DFT results

When the monoclinic KAlS₂(001) surface (C2/c) (7.6 Å thick film) is calculated with MS-PBEl, the CBM depth below vacuum is 1.97 eV.
When the triclinic H₂InPO₅(001) surface (P1̄) (13.0 Å thick film) is calculated with HISS, the CBM depth below vacuum is 2.89 eV.
When the orthorhombic Ga₃NP₂(010) surface (Imm2) (16.4 Å thick film) is calculated with mBEEF, the CBM depth below vacuum is 4.98 eV.
When the tetragonal SrB₂C₂(100) surface (P4/mbm) (10.8 Å thick film) is calculated with PBEsol, the CBM depth below vacuum is 4.09 eV.
When the (11-20) surface of Pb2Cd2SnSe5 (R-3m) (8.4 Å film) is calculated with PBEsol, the CBM depth below vacuum is 3.86 eV.
When a (010)-oriented surface of roterbärite (CuPdBiSe₃) (4.0 Å thick film) is calculated with r²SCAN, the CBM depth below vacuum is 4.91 eV.
We ran HSE06 on the rhombohedral CuBiS₂(112̄0) surface (R3̄m) (4.2 Å thick film) and found that its CBM depth below vacuum is 2.90 eV.
We ran optB86b-vdW on arsenic on the selenium site in a sheet of Th₂S₂SeH₂ (substitution level 1/4) and found that its CBM depth below vacuum is 6.87 eV.
We ran PBEsol on the (100) surface of Cs2Rb2OAt2 (I4/mmm) (5.7 Å film) and found that its CBM depth below vacuum is 1.71 eV.
We ran LDA on the orthorhombic RbAg₂Cl₃(010) surface (Immm) (8.2 Å thick film) and found that its CBM depth below vacuum is 4.01 eV.
We ran HSE06 on the monoclinic Mg₂AgInSe₄(010) surface (Cm) (10.6 Å thick film) and found that its CBM depth below vacuum is 4.08 eV.
When the monoclinic ScSbO₄(001) surface (P2₁/c) (10.5 Å thick film) is calculated with LDA, the CBM depth below vacuum is 4.96 eV.
We ran PBEsol on the monoclinic Bi₃AsS₃(010) surface (P2₁/m) (8.2 Å thick film) and found that its CBM depth below vacuum is 4.34 eV.
When the (111) surface of Ra2Sn (Fm-3m) (9.8 Å film) is calculated with SCAN+rVV10, the CBM depth below vacuum is 2.16 eV.
We ran r2SCAN+rVV10 on the (11-20) surface of InSbSnS (R3m) (7.1 Å film) and found that its CBM depth below vacuum is 3.99 eV.
When the monoclinic Sr₂HfPbO₆(010) surface (P2₁/c) (5.9 Å thick film) is calculated with vdW-DF-C09, the CBM depth below vacuum is 3.01 eV.
We ran r²SCAN on the orthorhombic MgLa₂O₄(110) surface (Cmce) (12.5 Å thick film) and found that its CBM depth below vacuum is 1.16 eV.
When the trigonal SrCa₂N₂(112̄0) surface (P3̄m1) (7.9 Å thick film) is calculated with PBEsol+D3, the CBM depth below vacuum is 1.03 eV.
When a two-dimensional crystal of monoclinic SnSe₅ (C2/m) (1 monolayer) is calculated with TASK, the CBM depth below vacuum is 4.78 eV.
When the (010) surface of Ba2SrAl2As4 (C2/m) (8.3 Å film) is calculated with HSE06, the CBM depth below vacuum is 2.94 eV.
We ran r²SCAN on the orthorhombic CdHg₂S₃(100) surface (Cmc2₁) (6.2 Å thick film) and found that its CBM depth below vacuum is 3.97 eV.
We ran HSE12s on a two-dimensional crystal of rhombohedral ordered Zr₀.₇₅Ti₀.₂₅S₂ (R3̄m) (number of layers: 3) and found that its CBM depth below vacuum is 5.54 eV.
We ran r²SCAN on the orthorhombic CsPb₂Cl₅(100) surface (Immm) (4.3 Å thick film) and found that its CBM depth below vacuum is 2.36 eV.
We ran WC on the tetragonal TaVO₅(100) surface (P4/n) (6.8 Å thick film) and found that its CBM depth below vacuum is 5.13 eV.